Within LAK on r2SCAN geometries, carbon-doped GaSb (F-43m) with a dopant concentration of 5.5×10²⁰ atoms/cm³ (3.12% of the gallium replaced) (neutral dopants in a periodic supercell, lattice constants fixed at the undoped r2SCAN+rVV10 values, without SOC) (remark: not checked against measurements; one dopant per cell can't show mixed charge states) is found to have a number of free carriers per dopant in the host's bands of 0.00.

Within r2SCAN on r2SCAN+rVV10 geometries, 2H-MoTe2:N (P63/mmc, 6.25% Te-site substitution, [N] = 1.6×10²¹ cm⁻³) (layered crystal in bulk form, neutral dopant superlattice, r2SCAN+rVV10 cell parameters of the undoped host, SOC excluded) (remark: not checked against measurements; one dopant per cell can't show mixed charge states) is found to have a number of free carriers per dopant in the host's bands of 0.00.

AlN (P63mc) with Tl on 2.78% of the Al sites (1.3×10²¹ cm⁻³) (periodic array of neutral dopants, at the undoped r2SCAN lattice, no spin-orbit coupling) was studied in HSE06 on r2SCAN geometries (remark: not checked against measurements), where its number of free carriers per dopant in the host's bands equals 0.00, its calculated band gap of the undoped host equals 5.582 eV and its calculated gap between the doped cell's filled and empty bands (at the sampled k-points) equals 4.904 eV.

Te-doped 2H-WS2 (P63/mmc) with 1% of S sites substituted (3.7×10²⁰ cm⁻³) (layered crystal in bulk form, neutral dopant superlattice, r2SCAN+rVV10 cell parameters of the undoped host, SOC excluded) was studied in LAK on r2SCAN+rVV10 geometries (remark: not checked against measurements), where its number of free carriers per dopant in the host's bands equals 0.00.

Within TASK on r2SCAN geometries, hexagonal GaN (P63mc) with Sn substituting for 2.78% of the N atoms (1.2×10²¹ cm⁻³) (periodically repeated neutral dopants, lattice constants fixed at the undoped r2SCAN values, no SOC) (remark: not checked against measurements; one dopant per cell can't show mixed charge states) is found to have a number of free carriers per dopant in the host's bands of 0.00.

B-doped In2O3 (Ia-3, 9.5×10²⁰ cm⁻³, 3.12% of In sites substituted) (dopants: neutral and periodic, site neighbors: 6 O, lattice: undoped r2SCAN, site symmetry: 1, SOC: off) was studied in LAK on r2SCAN geometries (remark: not checked against measurements; another form is close in energy, and other methods may prefer it), where its number of free carriers per dopant in the host's bands equals 0.00.

Within TASK on r2SCAN geometries, B-doped InGaZnO4 (R3m, 11.1% of In sites substituted, 1.4×10²¹ cm⁻³) (crystalline, separate Ga and Zn layers, periodic dopants (q = 0, site sym. m), undoped r2SCAN cell, w/o SOC) (remark: not checked against measurements; another form is close in energy, and other methods may prefer it) is found to have a number of free carriers per dopant in the host's bands of 0.00.

Within LAK on r2SCAN geometries, ZnO (P63mc) with Re on 2.78% of the Zn sites (1.2×10²¹ cm⁻³) (periodic array of neutral dopants, at the undoped r2SCAN lattice, site symmetry 1, no spin-orbit coupling) (remark: not checked against measurements; another form is close in energy, and other methods may prefer it; one dopant per cell can't show mixed charge states) is found to have a number of free carriers per dopant in the host's bands of 0.00.

InGaZnO4 (space group R3m) with 1.56% Se substitution on the O sublattice (7.7×10²⁰ cm⁻³) (Ga, Zn in separate layers, ordered array of neutral dopants, site adjacent to 1 Ga and 3 Zn atoms, undoped-host r2SCAN cell, site point group 3m, SOC off) was studied in TASK on r2SCAN geometries (remark: not checked against measurements; another form is close in energy, and other methods may prefer it), where its number of free carriers per dopant in the host's bands equals 0.00.

diamond (Fd-3m) with 1.56% of the C atoms replaced by Ge (2.8×10²¹ cm⁻³) (periodically repeated neutral dopants, lattice constants fixed at the undoped r2SCAN values, no SOC) was studied in LAK on r2SCAN geometries (remark: not checked against measurements), where its number of free carriers per dopant in the host's bands equals 0.00.

Within LAK on r2SCAN geometries, 4H-SiC (P63mc) with Pb on 1.56% of the Si sites (7.6×10²⁰ cm⁻³) (periodic array of neutral dopants, site beside 4 C (hexagonal), at the undoped r2SCAN lattice, site symmetry 3m, no spin-orbit coupling) (remark: not checked against measurements; another form is close in energy, and other methods may prefer it) is found to have a number of free carriers per dopant in the host's bands of 0.00.

InAlP2 (P-4m2) doped with carbon to 6.8×10²⁰ cm⁻³ (6.25% of the indium sites) (chemically ordered alloy, supercell of neutral dopants, lattice constants from undoped r2SCAN, m dopant site, SOC not included) was studied in DFT-r2SCAN (remark: not checked against measurements; another form is close in energy, and other methods may prefer it; one dopant per cell can't show mixed charge states), where its number of free carriers per dopant in the host's bands equals 0.00.

Si3Ge (P-4m2) doped with tin to 3.8×10²⁰ cm⁻³ (1.04% of the silicon sites) (ordered alloy, charge-neutral dopants repeated periodically, Si_2Ge_2-coordinated site, cell at the pristine-host r2SCAN lattice, site symmetry mm2 (C2v), spin-orbit omitted) was studied in TASK on r2SCAN geometries (remark: not checked against measurements; another form is close in energy, and other methods may prefer it), where its number of free carriers per dopant in the host's bands equals 0.00.

Within TASK on r2SCAN geometries, hafnium-doped GaAs (F-43m) with a dopant concentration of 3.4×10²⁰ atoms/cm³ (1.56% of the gallium replaced) (periodically repeated neutral dopants, lattice constants fixed at the undoped r2SCAN values, no SOC) (remark: not checked against measurements; one dopant per cell can't show mixed charge states) is found to have a number of free carriers per dopant in the host's bands of 0.00.

Within LAK on r2SCAN geometries, Se-doped In2O3 (Ia-3, 4.8×10²⁰ cm⁻³, 1.04% of O sites substituted) (periodically repeated neutral dopants, lattice constants fixed at the undoped r2SCAN values, no SOC) (remark: not checked against measurements) is found to have a number of free carriers per dopant in the host's bands of 0.00.

Within LAK on r2SCAN geometries, oxygen-doped AlP (F-43m) with a dopant concentration of 7.6×10²⁰ atoms/cm³ (3.12% of the phosphorus replaced) (regular array of uncharged dopant atoms, r2SCAN-optimized cell of the undoped host, site point group 3m, spin-orbit effects omitted) (remark: not checked against measurements; one dopant per cell can't show mixed charge states) is found to have a number of free carriers per dopant in the host's bands of 0.00.

Within DFT-r2SCAN, hexagonal GaN (P63mc) with Sc substituting for 2.78% of the Ga atoms (1.2×10²¹ cm⁻³) (periodically repeated neutral dopants, lattice constants fixed at the undoped r2SCAN values, no SOC) (remark: not checked against measurements) is found to have a number of free carriers per dopant in the host's bands of 0.00.

Y-substituted InP (F-43m, In-site dopant fraction 6.25%, dopant concentration 1.2×10²¹ cm⁻³) (neutral dopants in a periodic supercell, lattice constants fixed at the undoped r2SCAN+rVV10 values, without SOC) was studied in HSE06 on r2SCAN geometries (remark: not checked against measurements), where its number of free carriers per dopant in the host's bands equals 0.00, its calculated band gap of the undoped host equals 1.389 eV and its calculated gap between the doped cell's filled and empty bands (at the sampled k-points) equals 1.655 eV.

diamond (Fd-3m) with Te on 0.781% of the C sites (1.4×10²¹ cm⁻³) (periodic array of neutral dopants, at the undoped r2SCAN lattice, site symmetry 3m, no spin-orbit coupling) was studied in TASK on r2SCAN geometries (remark: not checked against measurements; another form is close in energy, and other methods may prefer it; one dopant per cell can't show mixed charge states), where its number of free carriers per dopant in the host's bands equals 0.00.

P63mc 4H-SiC with 6.25% V occupancy of the Si sublattice (3.0×10²¹ cm⁻³) (periodic array of neutral dopants, site beside 4 C (quasi-cubic), at the undoped r2SCAN lattice, no spin-orbit coupling) was studied in DFT-r2SCAN (remark: not checked against measurements; one dopant per cell can't show mixed charge states), where its number of free carriers per dopant in the host's bands equals 0.00.

Within LAK on r2SCAN geometries, Zn2SnO4 (P4122) containing 7.7×10²⁰ cm⁻³ substitutional Ge on Sn sites (6.25% site fraction) (periodically repeated neutral dopants, lattice constants fixed at the undoped r2SCAN values, no SOC) (remark: not checked against measurements) is found to have a number of free carriers per dopant in the host's bands of 0.00.

Within LAK on r2SCAN geometries, InAlP2 (P-4m2) at a substitutional Ge doping level of 1.4×10²¹/cm³ (12.5% of In positions) (non-SOC calculation, ordered alloy host at its undoped r2SCAN lattice constants, periodic neutral impurity array) (remark: not checked against measurements; one dopant per cell can't show mixed charge states) is found to have a number of free carriers per dopant in the host's bands of 0.00.

InGaZnO4 (R3m) with Ce on 11.1% of the In sites (1.4×10²¹ cm⁻³) (crystal with Ga and Zn in separate layers, periodic array of neutral dopants, at the undoped r2SCAN lattice, no spin-orbit coupling) was studied in HSE06 on r2SCAN geometries (remark: not checked against measurements; one dopant per cell can't show mixed charge states), where its number of free carriers per dopant in the host's bands equals 0.00.

anatase TiO2:Sn (I41/amd) with Sn_Ti on 3.12% of Ti sites, 9.1×10²⁰ cm⁻³ (periodically repeated neutral dopants, lattice constants fixed at the undoped r2SCAN values, no SOC) was studied in TASK on r2SCAN geometries (remark: not checked against measurements), where its number of free carriers per dopant in the host's bands equals 0.00.